Computed values

Within TASK, an O vacancy with added NH near the interface of monoclinic HfO2(001) on amorphous SiO2 (within monoclinic HfO2, 0.7 Å away from interface no. 1) (remark: one site in one model; the passivant doesn't stay bonded at the defect; the defect moves or rebonds away from this site; includes a wider rearrangement of the stack; the same calculation in HSE06 missed its lab check) is found to have an ε(+5/+4) − E_VBM (monoclinic HfO2) of 0.18 eV.